cesium thallium trichloride (CsTlCl3) (Fm-3m) was studied in DFT-LDA, where its volume equals 31.9 Å3/atom.

Within DFT-LDA, BaWSb2 (I4/mmm) (remark: doubtful: it includes the strain energy of another functional's geometry) is found to have an E_f of -0.26 eV/atom.